Simulation summary

According to MGGAC, rhombohedral PbCrF6 (R-3) (on the lattice of PbMoF6) has a magnetization M of 0.25 Bohr magnetons per atom.

At the DFT-r2SCAN level, tetragonal EuVNiAs2 (I-4m2) shows a magnetization M of 1.63 Bohr magnetons per atom.

At the rVV10 level, trigonal CrGa2S4 (P-3m1) (+0.75% biaxial strain in the (0001) plane) shows a magnetization M of 0.49 Bohr magnetons per atom.

According to vdW-DF-C09, MgRhF6 (R-3) has a magnetization M of 0.12 Bohr magnetons per atom.

At the rVV10 level, monoclinic HfVI6 (C2/m) (+0.75% biaxial strain in the (0001) plane) shows a magnetization M of 0.00 Bohr magnetons per atom.

According to AM05, orthorhombic iron monostannide (Cmmm) has a magnetization M of 0.97 Bohr magnetons per atom.

According to rMS-RPBEl, hcp cobalt metal (P6_3/mmc) (+4.5% shear strain between [1-100] and [0001]) (remark: doubtful: the cells may differ in a second way, such as a distortion that only some of them made, so their differences needn't come from the stated change) has a magnetization M of 1.69 Bohr magnetons per atom. As measured, unstrained Co (P63/mmc) has a saturation moment per atom of 1.7 μB (bulk).

At the DFT-r2SCAN level, rhombohedral MnRh2In (R-3m) shows a magnetization M of 0.00 Bohr magnetons per atom.

According to optB88-vdW+U, monoclinic nickel thiogallate (C2/m) (-4.5% uniaxial strain along [010], other dimensions held) has a magnetization M of 0.00 Bohr magnetons per atom.

At the DFT (LDA) level, Co4Al3Ge (P4/mmm) shows a magnetization M of 0.01 Bohr magnetons per atom.

At the DFT-PBEsol level, SrMnRuAs2 (F222) (remark: not the ground state) shows a magnetization M of 0.00 Bohr magnetons per atom.

According to DFT-HSE06, orthorhombic MnZn5 (Cmmm) has a magnetization M of 0.65 Bohr magnetons per atom.

At the DFT-r2SCAN level, hexagonal Fe3Pb (P6_3/mmc) shows a magnetization M of 2.07 Bohr magnetons per atom.

At the DFT-PBEsol level, Ti2Co (I4/mmm) (at 4 GPa) shows a magnetization M of 0.05 Bohr magnetons per atom.

According to DFT-r2SCAN, hexagonal YNiRh (P-6m2) (on the lattice of YNiCu) has a magnetization M of 0.00 Bohr magnetons per atom.

According to DFT-HSE06, MnSbO2I (P21/m) (on the lattice of CdSbO2I) has a magnetization M of 1.00 Bohr magnetons per atom.